At the DFT (r2SCAN) level, a neutral magnesium monovacancy (V_Mg) in Mg2GaPN4 (Pmn2_1, #31) (Mg-rich chemical potentials) shows a unrelaxed formation energy of 6.83 eV and a change of net moment of 2 μB.
At the DFT (r2SCAN) level, a neutral magnesium monovacancy (V_Mg) in cubic Mg2Sn (Mg-rich chemical potentials) shows a unrelaxed formation energy of 1.27 eV and a change of net moment of 0.0 μB.
According to DFT (r2SCAN), a neutral tin monovacancy (V_Sn) in MoSn2 (P6_222, #180) (Wyckoff 6f, x = 0.5, y = 0, z = 0.4, tin-rich growth conditions) has a unrelaxed formation energy of 2.88 eV and a change of net moment of 0.0 μB.
According to DFT (r2SCAN), a neutral oxygen monovacancy (V_O) in β-SrGe(PO4)2 (4i site at (0.23, 0, 0.55), O-rich conditions) has a unrelaxed formation energy of 5.00 eV and a change of net moment of 0.0 μB.
At the DFT (r2SCAN) level, a neutral Ni vacancy in Mn6Ni16P7 (Fm-3m) (site 32f at 0.12 0.12 0.12, Ni-rich) shows a unrelaxed formation energy of 0.93 eV and a change of net moment of 0.3 μB.
According to DFT (r2SCAN), a neutral O vacancy in cubic perovskite BaNbO3 (Pm-3m) (O-rich) has a unrelaxed formation energy of 6.82 eV and a change of net moment of 0.0 μB.
According to r2SCAN+rVV10, a neutral sulfur monovacancy (V_S) in high-pressure monoclinic NbS3 (Wyckoff 2e, x = 0.84, y = 0.25, z = 0.93, sulfur-rich growth conditions) has a unrelaxed formation energy of 1.57 eV and a change of net moment of 0.0 μB.
At the DFT (r2SCAN) level, a neutral silicon monovacancy (V_Si) in FeSi-type CrSi (Si-rich chemical potentials) shows a unrelaxed formation energy of 2.54 eV and a change of net moment of 1.7 μB.
At the DFT (r2SCAN) level, a neutral barium monovacancy (V_Ba) in BaAl2 (Fd-3m, #227) (Ba-rich chemical potentials) shows a unrelaxed formation energy of 2.33 eV.
According to DFT (r2SCAN), a neutral oxygen monovacancy (V_O) in SrTiSi2O7 (Cmcm, #63) (4a position, fractional coordinates 0, 0, 0, oxygen-rich environment) has a unrelaxed formation energy of 6.59 eV and a change of net moment of 0.0 μB.
At the DFT (r2SCAN) level, a neutral vanadium monovacancy (v_V) in Ba2VN3 (Cmce, #64) (V-rich chemical potentials) shows a unrelaxed formation energy of 13.10 eV and a change of net moment of 1 μB.
At the DFT (r2SCAN) level, a neutral oxygen monovacancy (V_O) in SrGa12O19 (P6_3/mmc, #194) (O-rich environment, lattice site 6h, frac. coords 0.82 0.64 0.25) shows a unrelaxed formation energy of 5.13 eV and a change of net moment of 0.0 μB.